Simulation summary

an extra Ge atom in amorphous hydrogenated SiC (SiC:H) containing 42% H (charge: 0, configurational average over supercells) was studied in PBEsol on r²SCAN geometries (remark: not checked against measurements; the glass is a bond-switching model; an electronic state is unsure), where its barrier to diffuse 10 Å from its lowest-energy site equals 2.98 eV.
Within PBEsol on r²SCAN geometries, an excess Ca atom dissolved in P-doped SiO2 glass with P:Si of 1:8 (charge: 0, configurational average over supercells) (remark: not checked against measurements; the glass is a bond-switching model; a saddle is unconfirmed; a lower path may be missing) is found to have a barrier to diffuse 10 Å from its lowest-energy site of 2.46 eV.
amorphous silicon oxycarbide with 9% C and without H, containing one interstitial Co atom (charge: 0, configurational average over supercells) was studied in DD-PBE0 on r²SCAN geometries (remark: not checked against measurements; the glass is a bond-switching model; an electronic state is unsure), where its barrier to diffuse 10 Å from its lowest-energy site equals 2.72 eV.
Within HSE06 on r²SCAN geometries, an extra Ru atom in amorphous SiOCN with 11% H (charge 0, mean over cells) (remark: not checked against measurements; the glass is a bond-switching model; a saddle is unconfirmed; an electronic state is unsure; a lower path may be missing) is found to have a barrier to diffuse 10 Å from its lowest-energy site of 2.38 eV.
Ta_i in amorphous In2O3 (charge: +5, configurational average over supercells) was studied in DD-PBE0 on r²SCAN geometries (remark: not checked against measurements; a learned potential made the glass; a saddle is unconfirmed; a lower path may be missing), where its barrier to diffuse 10 Å from its lowest-energy site equals 7.40 eV.
Ni_i in amorphous Ta2O5 (charge: 0, configurational average over supercells) was studied in PBEsol on r²SCAN geometries (remark: not checked against measurements; a learned potential made the glass), where its barrier to diffuse 10 Å from its lowest-energy site equals 0.92 eV.
an extra Ni atom in borosilicate glass with four B to 15 Si (charge: 0, configurational average over supercells) was studied in r²SCAN (remark: not checked against measurements; the glass is a bond-switching model), where its barrier to diffuse 10 Å from its lowest-energy site equals 1.17 eV.
an extra In atom in amorphous Y2O3 (charge +1, mean over cells) was studied in r²SCAN (remark: not checked against measurements; a learned potential made the glass), where its barrier to diffuse 10 Å from its lowest-energy site equals 3.85 eV.
Within HSE06 on r²SCAN geometries, an extra In atom in amorphous In2O3 (charge +3, mean over cells) (remark: not checked against measurements; a learned potential made the glass; may be too low, as a lower state was found) is found to have a barrier to diffuse 10 Å from its lowest-energy site of 2.11 eV.
Zn_i in amorphous Zr2Al2O7 (charge: +2, configurational average over supercells) was studied in HSE06 on r²SCAN geometries (remark: not checked against measurements; a learned potential made the glass; a lower path may be missing), where its barrier to diffuse 10 Å from its lowest-energy site equals 2.37 eV.
Within r²SCAN, Na_i in amorphous GeSe (charge: +1, configurational average over supercells) (remark: not checked against measurements; a learned potential made the glass) is found to have a barrier to diffuse 10 Å from its lowest-energy site of 0.74 eV.
interstitial Ni in Si-rich a-SiN:H (13 at.% H) (charge: 0, configurational average over supercells) was studied in r²SCAN+rVV10 on r²SCAN geometries (remark: not checked against measurements; the glass is a bond-switching model), where its barrier to diffuse 10 Å from its lowest-energy site equals 2.14 eV.
an interstitial metal atom, W, in organosilicate low-k dielectric (SiCOH) with [CH3]/[Si] = 2/3 (charge: +1, configurational average over supercells) was studied in r²SCAN (remark: not checked against measurements; the glass is a bond-switching model; a saddle is unconfirmed; a lower path may be missing), where its barrier to diffuse 10 Å from its lowest-energy site equals 3.23 eV.
Within DD-PBE0 on r²SCAN geometries, an extra Mg atom in borosilicate glass with four B to 15 Si (charge: +2, configurational average over supercells) (remark: not checked against measurements; the glass is a bond-switching model) is found to have a barrier to diffuse 10 Å from its lowest-energy site of 1.50 eV.
Within r²SCAN+rVV10 on r²SCAN geometries, La_i in amorphous ZrSiO4 (charge: +3, configurational average over supercells) (remark: not checked against measurements; a learned potential made the glass) is found to have a barrier to diffuse 10 Å from its lowest-energy site of 3.22 eV.
Within r²SCAN+rVV10 on r²SCAN geometries, a single W interstitial in bond-switching amorphous SiO2 of ordinary density (charge: 0, configurational average over supercells) (remark: not checked against measurements; the glass is a bond-switching model; a lower path may be missing; an electronic state is unsure) is found to have a barrier to diffuse 10 Å from its lowest-energy site of 3.64 eV.